DFT results

compound; symmetry; functional; result; expt.
TiPd3Zn2; P4/mmm; PBEsol; "elastic stiffness coefficient c13 152.3 GPa; elastic stiffness coefficient c33 209.9 GPa; elastic stiffness coefficient c44 93.23 GPa; maximum site-projected spin moment 0.231 μ_B; ħω_p (directional average) 4.993 eV; basal-plane Drude plasma energy ħω_p 4.729 eV"; -
BaZnOTe; No. 156; PBEsol; "elastic stiffness coefficient c13 30.05 GPa; elastic stiffness coefficient c33 54.86 GPa; elastic stiffness coefficient c44 19.68 GPa; ν (Hill average) 0.318; aggregate compressional wave velocity VP 3.582 km s⁻¹; S-wave velocity of the polycrystalline material 1.852 km s⁻¹"; -
AgNi2Sn; No. 123; PBEsol; "elastic stiffness coefficient c13 146.8 GPa; elastic stiffness coefficient c33 176.3 GPa; elastic stiffness coefficient c44 84.86 GPa; ħω_p (directional average) 4.625 eV; basal-plane Drude plasma energy ħω_p 4.550 eV; unscreened plasma frequency along c 4.770 eV"; -
Cd2Be2SSe3; No. 156; PBEsol; "elastic stiffness coefficient c13 41.76 GPa; elastic stiffness coefficient c33 149.9 GPa; elastic stiffness coefficient c44 16.16 GPa; ν (Hill average) 0.337; aggregate compressional wave velocity VP 4.330 km s⁻¹; S-wave velocity of the polycrystalline material 2.148 km s⁻¹"; -
TiV2CN2; No. 156; PBEsol; "elastic stiffness coefficient c13 119.4 GPa; elastic stiffness coefficient c33 823.5 GPa; elastic stiffness coefficient c44 142.7 GPa; maximum site-projected spin moment 0.296 μ_B; ν (Hill average) 0.246; aggregate compressional wave velocity VP 9.736 km s⁻¹"; -
ZrTa2Ru; No. 99; HSE06; "elastic stiffness coefficient c13 142.7 GPa; elastic stiffness coefficient c33 239.8 GPa; elastic stiffness coefficient c44 109.1 GPa; ν (Hill average) 0.297; aggregate compressional wave velocity VP 4.944 km s⁻¹; S-wave velocity of the polycrystalline material 2.655 km s⁻¹"; -
KYSSe; No. 160; HISS; "elastic stiffness coefficient c13 22.65 GPa; elastic stiffness coefficient c33 71.55 GPa; elastic stiffness coefficient c44 25.80 GPa; ν (Hill average) 0.233; aggregate compressional wave velocity VP 4.736 km s⁻¹; S-wave velocity of the polycrystalline material 2.795 km s⁻¹"; -
Mn2Ru4Al3In3; No. 139; PBEsol; "elastic stiffness coefficient c13 136.4 GPa; elastic stiffness coefficient c33 220.7 GPa; elastic stiffness coefficient c44 70.65 GPa; maximum site-projected spin moment 3.007 μ_B; ν (Hill average) 0.321; aggregate compressional wave velocity VP 5.255 km s⁻¹"; -
BSiPN4; No. 146; PBEsol; "elastic stiffness coefficient c13 112.0 GPa; elastic stiffness coefficient c33 355.0 GPa; elastic stiffness coefficient c44 34.99 GPa; ν (Hill average) 0.324; aggregate compressional wave velocity VP 11.41 km s⁻¹; S-wave velocity of the polycrystalline material 5.816 km s⁻¹"; -
Ga4Al3Sb7; R3m; PBEsol; "elastic stiffness coefficient c13 26.93 GPa; elastic stiffness coefficient c33 104.3 GPa; elastic stiffness coefficient c44 26.88 GPa; ν (Hill average) 0.258; calculated Vickers hardness (empirical relation) 4.583 GPa; aggregate compressional wave velocity VP 4.318 km s⁻¹"; -
Ag2CuIn; No. 123; LDA; "elastic stiffness coefficient c13 112.8 GPa; elastic stiffness coefficient c33 154.9 GPa; elastic stiffness coefficient c44 48.45 GPa; ν (Hill average) 0.387"; -
MgTl2O2; R-3m; rev-vdW-DF2; "elastic stiffness coefficient c13 14.10 GPa; elastic stiffness coefficient c33 47.60 GPa; elastic stiffness coefficient c44 8.26 GPa; ν (Hill average) 0.294"; -
ZnAlPTe; No. 160; PBEsol; "elastic stiffness coefficient c13 36.49 GPa; elastic stiffness coefficient c33 127.5 GPa; elastic stiffness coefficient c44 28.36 GPa; ν (Hill average) 0.284; aggregate compressional wave velocity VP 5.042 km s⁻¹; S-wave velocity of the polycrystalline material 2.770 km s⁻¹"; -
GdCuMnGe2; I-4m2; HSE06; "elastic stiffness coefficient c13 60.18 GPa; elastic stiffness coefficient c33 154.9 GPa; elastic stiffness coefficient c44 59.50 GPa; maximum site-projected spin moment 7.150 μ_B; ν (Hill average) 0.241; aggregate compressional wave velocity VP 4.622 km s⁻¹"; -
MgPtNiZn; I-4m2; PBEsol; "elastic stiffness coefficient c13 133.4 GPa; elastic stiffness coefficient c33 177.4 GPa; elastic stiffness coefficient c44 92.66 GPa; ħω_p (directional average) 6.368 eV; basal-plane Drude plasma energy ħω_p 5.638 eV; unscreened plasma frequency along c 7.621 eV"; -
SrFeN; No. 129; PBEsol; "elastic stiffness coefficient c13 41.39 GPa; elastic stiffness coefficient c33 147.3 GPa; elastic stiffness coefficient c44 9.00 GPa; maximum site-projected spin moment 2.422 μ_B; ν (Hill average) 0.349"; -
Sc2In3Ga3N8; No. 156; PBEsol; "elastic stiffness coefficient c13 106.7 GPa; elastic stiffness coefficient c33 247.8 GPa; elastic stiffness coefficient c44 53.41 GPa; ν (Hill average) 0.324; aggregate compressional wave velocity VP 6.367 km s⁻¹; S-wave velocity of the polycrystalline material 3.250 km s⁻¹"; -
YCdCu; I4mm; PBEsol; "elastic stiffness coefficient c13 68.75 GPa; elastic stiffness coefficient c33 98.11 GPa; elastic stiffness coefficient c44 36.62 GPa; ħω_p (directional average) 4.860 eV; basal-plane Drude plasma energy ħω_p 4.938 eV; unscreened plasma frequency along c 4.699 eV"; -
NaAcSbH; P-6m2; PBEsol; "elastic stiffness coefficient c13 20.45 GPa; elastic stiffness coefficient c33 90.36 GPa; elastic stiffness coefficient c44 32.94 GPa; ν (Hill average) 0.260; aggregate compressional wave velocity VP 3.648 km s⁻¹; S-wave velocity of the polycrystalline material 2.079 km s⁻¹"; -
Sc2CuAl; P4/mmm; PBEsol; "elastic stiffness coefficient c13 75.01 GPa; elastic stiffness coefficient c33 117.5 GPa; elastic stiffness coefficient c44 73.76 GPa; ħω_p (directional average) 3.843 eV; basal-plane Drude plasma energy ħω_p 3.728 eV; unscreened plasma frequency along c 4.062 eV"; -
BaMgSe2O6; No. 148; PBEsol; "elastic stiffness coefficient c13 28.11 GPa; elastic stiffness coefficient c33 77.41 GPa; elastic stiffness coefficient c44 14.12 GPa; ν (Hill average) 0.312; aggregate compressional wave velocity VP 4.539 km s⁻¹; S-wave velocity of the polycrystalline material 2.370 km s⁻¹"; -
HfOHI; No. 166; HSE06+D3(BJ); "elastic stiffness coefficient c13 15.54 GPa; elastic stiffness coefficient c33 81.83 GPa; elastic stiffness coefficient c44 14.93 GPa; ν (Hill average) 0.269"; -
ZrTi2Cu; No. 123; PBEsol; "elastic stiffness coefficient c13 109.2 GPa; elastic stiffness coefficient c33 141.9 GPa; elastic stiffness coefficient c44 70.17 GPa; ħω_p (directional average) 3.050 eV; basal-plane Drude plasma energy ħω_p 3.375 eV; unscreened plasma frequency along c 2.265 eV"; -
CsYSeTe; No. 160; PBEsol; "elastic stiffness coefficient c13 21.48 GPa; elastic stiffness coefficient c33 66.41 GPa; elastic stiffness coefficient c44 22.37 GPa; ν (Hill average) 0.252; aggregate compressional wave velocity VP 3.422 km s⁻¹; S-wave velocity of the polycrystalline material 1.970 km s⁻¹"; -
Ca4BiTe2I; I4/mmm; LDA; "elastic stiffness coefficient c13 13.01 GPa; elastic stiffness coefficient c33 80.91 GPa; elastic stiffness coefficient c44 18.40 GPa; ν (Hill average) 0.233; aggregate compressional wave velocity VP 3.811 km s⁻¹; S-wave velocity of the polycrystalline material 2.249 km s⁻¹"; -
WCo2Ni; No. 123; PBEsol; "elastic stiffness coefficient c13 231.7 GPa; elastic stiffness coefficient c33 436.0 GPa; elastic stiffness coefficient c44 187.2 GPa; ν (Hill average) 0.284; aggregate compressional wave velocity VP 6.118 km s⁻¹; S-wave velocity of the polycrystalline material 3.358 km s⁻¹"; -
TaPt; P4/mmm; WC; "elastic stiffness coefficient c13 200.7 GPa; elastic stiffness coefficient c33 469.0 GPa; elastic stiffness coefficient c44 164.5 GPa; ν (Hill average) 0.305; aggregate compressional wave velocity VP 4.773 km s⁻¹; S-wave velocity of the polycrystalline material 2.528 km s⁻¹"; -
Ti3Pt3Ge2Si; No. 156; PBEsol; "elastic stiffness coefficient c13 112.2 GPa; elastic stiffness coefficient c33 289.7 GPa; elastic stiffness coefficient c44 59.44 GPa; ν (Hill average) 0.327; aggregate compressional wave velocity VP 5.171 km s⁻¹; S-wave velocity of the polycrystalline material 2.624 km s⁻¹"; -
Zn2GaPN4; No. 82; PBEsol; "elastic stiffness coefficient c13 158.2 GPa; elastic stiffness coefficient c33 277.4 GPa; elastic stiffness coefficient c44 147.1 GPa; ν (Hill average) 0.275; aggregate compressional wave velocity VP 7.710 km s⁻¹; S-wave velocity of the polycrystalline material 4.296 km s⁻¹"; -
TiRuPdGa; No. 119; HSE06; "elastic stiffness coefficient c13 171.2 GPa; elastic stiffness coefficient c33 285.2 GPa; elastic stiffness coefficient c44 106.8 GPa; ν (Hill average) 0.308; aggregate compressional wave velocity VP 5.906 km s⁻¹; S-wave velocity of the polycrystalline material 3.113 km s⁻¹"; -
α-Ti; No. 194; PBEsol; "elastic stiffness coefficient c13 82.49 GPa; elastic stiffness coefficient c33 198.4 GPa; elastic stiffness coefficient c44 41.34 GPa; ν (Hill average) 0.333; aggregate compressional wave velocity VP 6.112 km s⁻¹; S-wave velocity of the polycrystalline material 3.057 km s⁻¹"; C13 = 69 GPa (hcp), C33 = 180.7 GPa (single crystal), C44 = 46.5 GPa (α (hcp), single crystal, 298 K), Poisson's ratio = 0.32 (commercially pure), longitudinal speed of sound = 5.99 km/s (298 K), transverse speed of sound = 3.11 km/s (polycrystal, 293 K)
CaAl2C2; P-3m1; optPBE-vdW; "elastic stiffness coefficient c13 47.60 GPa; elastic stiffness coefficient c33 236.2 GPa; elastic stiffness coefficient c44 102.6 GPa; ν (Hill average) 0.162; aggregate compressional wave velocity VP 9.502 km s⁻¹; S-wave velocity of the polycrystalline material 6.035 km s⁻¹"; -